Calculations on Sn2PbSiO8 in C2/m with DFT-r2SCAN yield a formation energy of -1.8 eV/atom. Calculations on CuAg3 in P-6m2 with PET-OMat-S (machine-learned potential) yield a formation energy of 0.1 eV/atom.